Simulation summary

Compound & Case & Functional & Remark & Result \\
\hline
ZrO$_{2}$:Gd (Pca2₁, 6.25% cation-site substitution, 1.56% of O sites vacant for charge balance) & (001) film at -2% biaxial strain, one quasi-random Zr30Gd2O63 cell, single domain, axis 1 the long one and 3 along the polarization as counted from fluorite & r²SCAN+rVV10 & not checked against measurements; functionals disagree widely & piezoelectric constant e33 -0.09 C/m² \\
wurtzite GaN with Be on 25% of the cation sites and Si on 25% of the cation sites & stress-free, one quasi-random Ga24Be12Si12N48 cell, single domain & r2SCAN meta-GGA & not checked against measurements & piezoelectric constant e33 0.46 C/m²; piezoelectric constant e31 -0.18 C/m²; piezoelectric constant e15 -0.11 C/m²; piezoelectric constant e31,f of a clamped film -0.29 C/m² \\
wurtzite AlN co-doped with Sr (12.5% of cation sites) and Sn (12.5% of cation sites) & stress-free, one quasi-random Al36Sr6Sn6N48 cell, single domain & DFT-LDA & not checked against measurements & piezoelectric constant e33 1.25 C/m²; piezoelectric constant e31 -0.57 C/m²; piezoelectric constant e15 -0.41 C/m²; piezoelectric constant e31,f of a clamped film -1.02 C/m² \\
polar orthorhombic (Pca21) ZrO2 with Ca on 9.38% of the cation sites and compensating vacancies on 4.69% of the O sites & stress-free, one quasi-random Zr29Ca3O61 cell, single domain, axis 1 the long one and 3 along the polarization as counted from fluorite & HSE06 hybrid DFT & not checked against measurements; the polar phase is strongly distorted; functionals disagree widely & piezoelectric constant e33 3.40 C/m² \\
wurtzite AlN co-doped with B (12.5% of cation sites) and Y (12.5% of cation sites) & stress-free, one quasi-random Al36B6Y6N48 cell, single domain & r²SCAN+rVV10 & not checked against measurements & piezoelectric constant e33 1.63 C/m²; piezoelectric constant e31 -0.63 C/m²; piezoelectric constant e15 -0.44 C/m²; piezoelectric constant e31,f of a clamped film -1.34 C/m² \\
strontium-substituted ZrO$_{2}$ in the ferroelectric o-phase (Pca21) with a cation doping level of 6.25%, a compensating vacancy concentration of 3.12% of O sites and sequential dopant filling of adjacent (001) cation layers & stress-free, Zr30Sr2O62 cell, single domain, axis 1 the long one and 3 along the polarization as counted from fluorite & DFT (PBEsol) & not checked against measurements; functionals disagree widely & piezoelectric constant e33 -1.05 C/m² \\
polar orthorhombic (Pca21) HfO2 with Sc on 6.25% of the cation sites and F on 3.12% of the anion sites & stress-free, one quasi-random Hf30Sc2O62F2 cell, single domain, axis 1 the long one and 3 along the polarization as counted from fluorite & DFT-LDA & not checked against measurements & piezoelectric constant e33 -1.37 C/m²; piezoelectric constant e31 -1.25 C/m²; piezoelectric constant e32 -1.34 C/m²; piezoelectric constant e15 -0.18 C/m²; piezoelectric constant e24 0.64 C/m² \\
wurtzite AlN with Mg on 8.33% of the cation sites and Hf on 8.33% of the cation sites & (0001) film at -1% biaxial strain, one quasi-random Al40Mg4Hf4N48 cell, single domain & DFT (PBEsol) & not checked against measurements & piezoelectric constant e33 1.76 C/m²; piezoelectric constant e31 -0.74 C/m²; piezoelectric constant e15 -0.40 C/m²; piezoelectric constant e31,f of a clamped film -1.41 C/m² \\
Mg-substituted wurtzite BeO (16.7% cation-site substitution) & stress-free, one quasi-random Be40Mg8O48 cell, single domain & DFT-LDA & not checked against measurements & piezoelectric constant e33 1.15 C/m²; piezoelectric constant e31 -0.49 C/m²; piezoelectric constant e15 -0.22 C/m²; piezoelectric constant e31,f of a clamped film -0.87 C/m² \\
wurtzite GaN with Zn on 4.17% of the cation sites and Ge on 4.17% of the cation sites & stress-free, one quasi-random Ga44Zn2Ge2N48 cell, single domain & r²SCAN+rVV10 & not checked against measurements & piezoelectric constant e33 0.78 C/m²; piezoelectric constant e31 -0.44 C/m²; piezoelectric constant e15 -0.31 C/m²; piezoelectric constant e31,f of a clamped film -0.63 C/m² \\
wurtzite GaN with Gd on 33.3% of the cation sites & (0001) film at 0% biaxial strain, one quasi-random Ga32Gd16N48 cell, single domain & DFT (PBEsol) & not checked against measurements & piezoelectric constant e33 1.62 C/m²; piezoelectric constant e31 -0.65 C/m²; piezoelectric constant e15 -0.35 C/m²; piezoelectric constant e31,f of a clamped film -1.51 C/m² \\
wurtzite GaN doped with Mg on 18.8% of cation sites and charge-compensated by vacancies on 6.25% of the N sites & stress-free, one quasi-random Ga39Mg9N45 cell, single domain & r²SCAN+rVV10 & not checked against measurements & piezoelectric constant e33 0.94 C/m²; piezoelectric constant e31 -0.42 C/m²; piezoelectric constant e15 -0.32 C/m²; piezoelectric constant e31,f of a clamped film -0.70 C/m² \\
wurtzite-type Zn$_{0.67}$Mg$_{0.33}$O containing Ce at 4.17% of cation sites and charge-balancing cation vacancies at 4.17% of cation sites & stress-free, one quasi-random Zn28Mg16Ce2O48 cell, single domain & r2SCAN meta-GGA & not checked against measurements & piezoelectric constant e33 1.42 C/m²; piezoelectric constant e31 -0.42 C/m²; piezoelectric constant e15 -0.37 C/m²; piezoelectric constant e31,f of a clamped film -1.31 C/m² \\
HfO$_{2}$:Sr (Pca2₁, 3.12% cation-site substitution, 1.56% of O sites vacant for charge balance) & (111) film at 0% biaxial strain, one quasi-random Hf31SrO63 cell, single domain, axis 1 the long one and 3 along the polarization as counted from fluorite & r2SCAN meta-GGA & not checked against measurements & piezoelectric constant e33 -1.27 C/m²; piezoelectric constant e31 -1.73 C/m²; piezoelectric constant e32 -1.54 C/m²; piezoelectric constant e15 -0.30 C/m²; piezoelectric constant e24 0.54 C/m² \\
Mg-substituted wurtzite BeO (4.17% cation-site substitution) & stress-free, one quasi-random Be46Mg2O48 cell, single domain & DFT (PBEsol) & not checked against measurements & piezoelectric constant e33 0.55 C/m²; piezoelectric constant e31 -0.28 C/m²; piezoelectric constant e15 -0.12 C/m²; piezoelectric constant e31,f of a clamped film -0.40 C/m² \\
HfO$_{2}$:Mg (Pca2₁, 9.38% cation-site substitution, 4.69% of O sites vacant for charge balance) & stress-free, one quasi-random Hf29Mg3O61 cell, single domain, axis 1 the long one and 3 along the polarization as counted from fluorite & HSE06 hybrid DFT & not checked against measurements; functionals disagree widely & piezoelectric constant e33 -0.71 C/m² \\
Hf$_{0.5}$Zr$_{0.5}$O$_{2}$:Cd (Pca2₁, 3.12% cation-site substitution, 1.56% of O sites vacant for charge balance) & stress-free, one quasi-random Zr16Hf15CdO63 cell, single domain, axis 1 the long one and 3 along the polarization as counted from fluorite & DFT (PBEsol) & not checked against measurements & piezoelectric constant e33 -1.26 C/m²; piezoelectric constant e31 -1.30 C/m²; piezoelectric constant e32 -1.52 C/m²; piezoelectric constant e15 -0.18 C/m²; piezoelectric constant e24 0.68 C/m² \\
polar orthorhombic (Pca21) ZrO2 with Gd on 6.25% of the cation sites and Ta on 6.25% of the cation sites & stress-free, one quasi-random Zr28Gd2Ta2O64 cell, single domain, axis 1 the long one and 3 along the polarization as counted from fluorite & r²SCAN+rVV10 & not checked against measurements & piezoelectric constant e33 -1.76 C/m²; piezoelectric constant e31 -1.79 C/m²; piezoelectric constant e32 -1.91 C/m²; piezoelectric constant e15 -0.25 C/m²; piezoelectric constant e24 0.77 C/m² \\
polar orthorhombic (Pca21) Hf0.5Zr0.5O2 with Ca on 3.12% of the cation sites and compensating vacancies on 1.56% of the O sites & (111) film at 0% biaxial strain, one quasi-random Zr16Hf15CaO63 cell, single domain, axis 1 the long one and 3 along the polarization as counted from fluorite & DFT (PBEsol) & not checked against measurements & piezoelectric constant e33 -1.28 C/m²; piezoelectric constant e31 -1.23 C/m²; piezoelectric constant e32 -1.51 C/m²; piezoelectric constant e15 -0.19 C/m²; piezoelectric constant e24 0.69 C/m² \\
polar orthorhombic (space group No. 29) HfO$_{2}$ with Zr on 50% of cation sites, the dopants arranged to fill adjacent cation planes normal to c in turn & stress-free, Hf16Zr16O64 cell, single domain, axis 1 the long one and 3 along the polarization as counted from fluorite & r2SCAN meta-GGA & not checked against measurements & piezoelectric constant e33 -1.37 C/m²; piezoelectric constant e31 -1.87 C/m²; piezoelectric constant e32 -1.65 C/m²; piezoelectric constant e15 -0.30 C/m²; piezoelectric constant e24 0.69 C/m² \\
ZrO$_{2}$:Ni (Pca2₁, 6.25% cation-site substitution, 3.12% of O sites vacant for charge balance) & stress-free, one quasi-random Zr30Ni2O62 cell, single domain, axis 1 the long one and 3 along the polarization as counted from fluorite & DFT-LDA & not checked against measurements; the gap is narrow, which makes responses unsure & piezoelectric constant e33 -0.77 C/m²; piezoelectric constant e31 0.86 C/m²; piezoelectric constant e32 -1.18 C/m²; piezoelectric constant e15 0.17 C/m²; piezoelectric constant e24 0.96 C/m² \\
wurtzite AlN with Lu on 4.17% of the cation sites & stress-free, one quasi-random Al46Lu2N48 cell, single domain & DFT-LDA & not checked against measurements & piezoelectric constant e33 1.71 C/m²; piezoelectric constant e31 -0.68 C/m²; piezoelectric constant e15 -0.36 C/m²; piezoelectric constant e31,f of a clamped film -1.26 C/m² \\
Hf$_{0.5}$Zr$_{0.5}$O$_{2}$ in the polar orthorhombic Pca2_1 structure with Al replacing 6.25% of the cations and O vacancies on 1.56% (compensating) and 3.12% (uncompensated) of the O sites & stress-free, one quasi-random Hf15Zr15Al2O61 cell, single domain, axis 1 the long one and 3 along the polarization as counted from fluorite & DFT (PBEsol) & not checked against measurements & piezoelectric constant e33 -1.32 C/m²; piezoelectric constant e31 -1.40 C/m²; piezoelectric constant e32 -1.13 C/m²; piezoelectric constant e15 -0.22 C/m²; piezoelectric constant e24 0.91 C/m² \\
ZrO$_{2}$ in the polar orthorhombic Pca2_1 structure with Al replacing 6.25% and Ce replacing 3.12% of the cations, charge-balanced by vacancies on 1.56% of the O sites & stress-free, one quasi-random Zr29Al2CeO63 cell, single domain, axis 1 the long one and 3 along the polarization as counted from fluorite & r2SCAN meta-GGA & not checked against measurements & piezoelectric constant e33 -1.54 C/m²; piezoelectric constant e31 -1.54 C/m²; piezoelectric constant e32 -1.72 C/m²; piezoelectric constant e15 -0.17 C/m²; piezoelectric constant e24 0.86 C/m² \\
HfO$_{2}$:Sc (Pca2₁, 6.25% cation-site substitution, 1.56% of O sites vacant for charge balance) & (001) film at 0% biaxial strain, one quasi-random Hf30Sc2O63 cell, single domain, axis 1 the long one and 3 along the polarization as counted from fluorite & DFT-LDA & not checked against measurements & piezoelectric constant e33 -1.33 C/m²; piezoelectric constant e31 -1.08 C/m²; piezoelectric constant e32 -1.27 C/m²; piezoelectric constant e15 -0.13 C/m²; piezoelectric constant e24 0.69 C/m² \\
Sn-alloyed polar Pca2₁ HfO$_{2}$ with Sn on 3.12% of cation sites & stress-free, one quasi-random Hf31SnO64 cell, single domain, axis 1 the long one and 3 along the polarization as counted from fluorite & DFT-LDA & not checked against measurements & piezoelectric constant e33 -1.53 C/m²; piezoelectric constant e31 -1.39 C/m²; piezoelectric constant e32 -1.38 C/m²; piezoelectric constant e15 -0.19 C/m²; piezoelectric constant e24 0.68 C/m² \\
polar orthorhombic (Pca21) HfO2 with Sn on 6.25% of the cation sites & (111) film at -2% biaxial strain, one quasi-random Hf30Sn2O64 cell, single domain, axis 1 the long one and 3 along the polarization as counted from fluorite & r2SCAN meta-GGA & not checked against measurements & piezoelectric constant e33 -1.66 C/m²; piezoelectric constant e31 -1.58 C/m²; piezoelectric constant e32 -1.52 C/m²; piezoelectric constant e15 -0.21 C/m²; piezoelectric constant e24 0.63 C/m² \\
Ge-alloyed polar Pca2₁ ZrO$_{2}$ with Ge on 6.25% of cation sites & (111) film at -2% biaxial strain, one quasi-random Zr30Ge2O64 cell, single domain, axis 1 the long one and 3 along the polarization as counted from fluorite & r²SCAN+rVV10 & not checked against measurements & piezoelectric constant e33 -2.97 C/m²; piezoelectric constant e31 -2.14 C/m²; piezoelectric constant e32 -3.06 C/m²; piezoelectric constant e15 -0.29 C/m²; piezoelectric constant e24 1.08 C/m² \\
B-substituted wurtzite AlN (8.33% cation-site substitution) & (0001) film at -1% biaxial strain, one quasi-random Al44B4N48 cell, single domain & r²SCAN+rVV10 & not checked against measurements & piezoelectric constant e33 1.16 C/m²; piezoelectric constant e31 -0.60 C/m²; piezoelectric constant e15 -0.32 C/m²; piezoelectric constant e31,f of a clamped film -0.91 C/m² \\
wurtzite GaN with Sr on 12.5% of the cation sites and Ge on 12.5% of the cation sites & stress-free, one quasi-random Ga36Sr6Ge6N48 cell, single domain & r²SCAN+rVV10 & not checked against measurements & piezoelectric constant e33 0.72 C/m²; piezoelectric constant e31 -0.33 C/m²; piezoelectric constant e15 -0.33 C/m²; piezoelectric constant e31,f of a clamped film -0.56 C/m² \\
polar orthorhombic (Pca21) HfO2 with Ce on 6.25% of the cation sites & (001) film at +1% biaxial strain, one quasi-random Hf30Ce2O64 cell, single domain, axis 1 the long one and 3 along the polarization as counted from fluorite & r²SCAN+rVV10 & not checked against measurements & piezoelectric constant e33 -1.78 C/m²; piezoelectric constant e31 -2.09 C/m²; piezoelectric constant e32 -1.57 C/m²; piezoelectric constant e15 -0.34 C/m²; piezoelectric constant e24 0.55 C/m² \\
La-substituted wurtzite GaN (16.7% cation-site substitution) & (0001) film at +3% biaxial strain, one quasi-random Ga40La8N48 cell, single domain & DFT-LDA & not checked against measurements & piezoelectric constant e33 1.39 C/m²; piezoelectric constant e31 -0.35 C/m²; piezoelectric constant e15 -0.30 C/m²; piezoelectric constant e31,f of a clamped film -0.84 C/m² \\